Ag<sub>2</sub>ZnGa (I-4m2)
functional: HSE06 hybrid DFT
remark: doubtful: it includes the strain energy of another functional's geometry
formation energy: -0.01 eV per atom